First-principles data

The etch step (*Si)2(*SiF)Si• + HCl(g) → (*Si)2(*SiF)SiCl + H(g) (the dangling bond taking Cl from HCl) on (2×1)-reconstructed Si(100) surface with each dimer atom capped by a single F (A_cell = 1.18 nm²) was studied in r2SCAN+rVV10, where its r(Si–Cl) (newly formed bond, product) equals 2.06 Å.